First-principles data

C26H26BrN3O3 (No. 1) was studied in r2SCAN+rVV10, where its average C Bader charge equals 0.22 e, its average H Bader charge equals 0.06 e, its average O Bader charge equals -1.20 e, its average N Bader charge equals -1.24 e and its average Br Bader charge equals -0.07 e.
Within r2SCAN, Mg8 Ni1 Pt2 (No. 71) is found to have an average Mg Bader charge of 1.47 e, an average Ni Bader charge of -3.84 e and an average Pt Bader charge of -3.95 e.
Within r2SCAN, Cu4 La3 O10 Sr1 (No. 6) is found to have an average Sr Bader charge of 1.61 e, an average La Bader charge of 2.14 e, an average Cu Bader charge of 1.11 e and an average O Bader charge of -1.25 e.
Within r2SCAN, In1 O1 Y4 Zn1 (No. 63) is found to have an average Y Bader charge of 1.51 e, an average Zn Bader charge of -2.16 e, an average In Bader charge of -2.32 e and an average O Bader charge of -1.55 e.
K2MgCr2O8·2H2O (No. 2) was studied in r2SCAN, where its average K Bader charge equals 0.88 e, its average Mg Bader charge equals 1.78 e, its average Cr Bader charge equals 2.19 e, its average O Bader charge equals -1.05 e and its average H Bader charge equals 0.64 e.
B2 Ge1 Ir5 Sc2 (No. 127) was studied in r2SCAN, where its average Sc Bader charge equals 1.69 e, its average Ir Bader charge equals -0.78 e, its average Ge Bader charge equals 0.45 e and its average B Bader charge equals 0.03 e.
Sc6PTe3Se2 (C2/m) was studied in r2SCAN, where its average Sc Bader charge equals 1.57 e, its average P Bader charge equals -2.31 e, its average Te Bader charge equals -1.34 e and its average Se Bader charge equals -1.54 e.
Within r2SCAN, Co3 Sb4 Th3 (No. 220) is found to have an average Th Bader charge of 1.67 e, an average Co Bader charge of -0.60 e and an average Sb Bader charge of -0.80 e.
Within r2SCAN+U, O6 Pu1 Sr2 V1 (No. 14) is found to have an average Sr Bader charge of 1.62 e, an average Pu Bader charge of 2.35 e, an average V Bader charge of 2.22 e and an average O Bader charge of -1.30 e.
KLaPuBr6 (P-31c) was studied in r2SCAN+U, where its average K Bader charge equals 0.87 e, its average La Bader charge equals 2.00 e, its average Pu Bader charge equals 1.56 e and its average Br Bader charge equals -0.74 e.
Within r2SCAN+rVV10, C6H8N6O4 (No. 2) is found to have an average C Bader charge of 1.01 e, an average H Bader charge of 0.33 e, an average O Bader charge of -0.75 e and an average N Bader charge of -0.96 e.
pyrite-type CuTe2 was studied in r2SCAN, where its average Cu Bader charge equals 0.29 e and its average Te Bader charge equals -0.15 e.
Ce1 Mn1 Na2 Se4 (No. 10) was studied in r2SCAN, where its average Na Bader charge equals 0.86 e, its average Ce Bader charge equals 1.86 e, its average Mn Bader charge equals 1.21 e and its average Se Bader charge equals -1.19 e.
Within r2SCAN+rVV10, CuSe2Cl (P21/c) is found to have an average Cu Bader charge of 0.58 e, an average Se Bader charge of 0.02 e and an average Cl Bader charge of -0.63 e.
Within r2SCAN+rVV10, C12H28N6NiO6 (No. 2) is found to have an average N Bader charge of -0.59 e, an average H Bader charge of 0.09 e, an average Ni Bader charge of 1.15 e, an average C Bader charge of 0.37 e and an average O Bader charge of -0.78 e.
Within r2SCAN, Ca2YGa4 (Immm) is found to have an average Ca Bader charge of 1.35 e, an average Y Bader charge of 1.67 e and an average Ga Bader charge of -1.09 e.
Mg2SnSiP4 (I-4) was studied in r2SCAN, where its average Mg Bader charge equals 1.62 e, its average Sn Bader charge equals 1.03 e, its average Si Bader charge equals 2.14 e and its average P Bader charge equals -1.60 e.
Eu1 Ge2 O7 V1 (No. 5) was studied in r2SCAN+U, where its average Eu Bader charge equals 2.02 e, its average Ge Bader charge equals 2.48 e, its average V Bader charge equals 2.12 e and its average O Bader charge equals -1.30 e.
Co5 Ta3 (No. 63) was studied in r2SCAN, where its average Ta Bader charge equals 1.13 e and its average Co Bader charge equals -0.68 e.
Within r2SCAN, Ca2NiCu3Sn4 (P-4m2) is found to have an average Ca Bader charge of 1.42 e, an average Ni Bader charge of -0.49 e, an average Cu Bader charge of -0.46 e and an average Sn Bader charge of -0.25 e.
Within r2SCAN+rVV10, TaSeBr (C2/m) is found to have an average Ta Bader charge of 1.40 e, an average Se Bader charge of -0.80 e and an average Br Bader charge of -0.59 e.
ordered Hf0.75Ti0.25 (No. 25) was studied in r2SCAN, where its average Hf Bader charge equals -0.18 e and its average Ti Bader charge equals 0.54 e.
Co2 Ta1 Te3 (No. 11) was studied in r2SCAN+rVV10, where its average Co Bader charge equals -0.04 e, its average Ta Bader charge equals 1.33 e and its average Te Bader charge equals -0.42 e.
Ba3 Cl2 Dy2 O5 (No. 139) was studied in r2SCAN, where its average Ba Bader charge equals 1.56 e, its average Dy Bader charge equals 2.10 e, its average O Bader charge equals -1.45 e and its average Cl Bader charge equals -0.82 e.
Within r2SCAN+rVV10, Cr2 Rh1 Te6 (No. 162) is found to have an average Cr Bader charge of 0.91 e, an average Rh Bader charge of -0.16 e and an average Te Bader charge of -0.28 e.
Ag5 Cl8 Cs1 (No. 2) was studied in r2SCAN+rVV10, where its average Cs Bader charge equals 0.88 e, its average Ag Bader charge equals 0.71 e and its average Cl Bader charge equals -0.56 e.
Dy1 Ge3 Ni1 (No. 65) was studied in r2SCAN, where its average Dy Bader charge equals 1.58 e, its average Ni Bader charge equals -0.54 e and its average Ge Bader charge equals -0.35 e.
Within r2SCAN+rVV10, C2H2F3KO4S (No. 14) is found to have an average K Bader charge of 0.90 e, an average H Bader charge of 0.13 e, an average C Bader charge of 1.17 e, an average O Bader charge of -1.37 e, an average S Bader charge of 4.01 e and an average F Bader charge of -0.68 e.
Within r2SCAN, As1 Ga1 Pd6 (No. 123) is found to have an average Pd Bader charge of -0.15 e, an average Ga Bader charge of 0.68 e and an average As Bader charge of 0.21 e.
Within r2SCAN, Au8 Cu3 (No. 12) is found to have an average Cu Bader charge of 0.42 e and an average Au Bader charge of -0.16 e.
Within r2SCAN+rVV10, Au1 Sn2 Te1 (No. 160) is found to have an average Au Bader charge of -0.85 e, an average Sn Bader charge of 0.68 e and an average Te Bader charge of -0.52 e.
Within r2SCAN, Hf2 Pt1 Zn1 (No. 123) is found to have an average Hf Bader charge of 1.45 e, an average Pt Bader charge of -1.94 e and an average Zn Bader charge of -0.97 e.